Simulation summary

Q: What does r²SCAN, with a core hole give for MgCoGa (Imma) (element: Co)?
A: The average Co 2p3/2 binding energy (core-hole method) is 778.03 eV and the range of Co 2p3/2 core-level binding energies across sites is 0.00 eV.